First-principles data

HSE06 hybrid DFT gives the neutral point defect V_Ga in MgLaCuGa (F-43m, no. 216) (supercell size: 32 atoms, reference: pure elements) (remark: doubtful: it includes the strain energy of another functional's geometry) a defect formation enthalpy ΔHf of 1.20 eV. BEEF-vdW gives a film, in (0001) orientation, of Mg3Bi2 (trimagnesium dibismuthide) (around 14 angstroms thick, outermost bismuth swapped out for arsenic) an EA of 5.13 eV. DFT-LDA gives the (11-20) surface of CdSnCl6 (R-3) (9.4 Å film) an E_vac − E_VBM of 7.67 eV. r2SCAN meta-GGA predicts that the neutral point defect V_As (site 3 of 3) in Ga9NAs8 (P31m, no. 157) (36-site supercell) has an average outward relaxation of the first-neighbor shell around the defect of -0.235 Å and a greatest distance moved by any host atom of 0.573 Å. r2SCAN meta-GGA predicts that the neutral point defect Ni_Pt in La3Pt2NiIn3 (P31m, no. 157) (supercell size: 27 atoms, reference: pure elements) has a defect formation enthalpy ΔHf of 1.96 eV. HISS predicts that the point defect P_N in Zr4AlN2 (Cmcm, no. 63) (dopant: P, 25%) has a density of states within about 0.4 eV of the Fermi energy of 0.304 states/eV per atom. DFT (PBEsol) predicts that Sc2Ge (P4/nmm, no. 129) has a density of states within about 0.2 eV of the Fermi energy of 0.804 states/eV per atom, a Voigt–Reuss–Hill shear modulus of 53.93 GPa, a Young's modulus (Voigt–Reuss–Hill average) of 133.1 GPa, an elastic constant C11 of 123.8 GPa, an elastic constant C12 of 60.64 GPa and an elastic constant C13 of 45.78 GPa. HSE06 hybrid DFT gives the CsNaHgTe2(100) surface (I-4m2, no. 119) (slab thickness = 7.1 Å) a computed direct band gap of 1.124 eV.